## amorphous HfO2 film surface with an areal OH density of 6.7/nm², reaction O-H* + Hf(NMe2)4 → O-Hf(NMe2)3* + HNMe2 (Hf(NMe2)4 = tetrakis(dimethylamido)hafnium) at a full inhibitor layer of pinacolborane (bound by HBpin + H* → BC6H12O2* + H2; 3.3 per nm²), less one molecule per cell,, 1.19 nm² supercell, gas pressure 10 Pa
transition-state theory on ωB97M-V//r2SCAN+rVV10 results
remark: not checked against measurements; a surface atom is drawn up, over an unknown barrier; an unconfirmed saddle; one patch of a glass that a learned potential made; with estimated vibrations
log10 of the surface reaction rate constant relative to the adsorbed state, k in s⁻¹, T = 250 °C: -16.3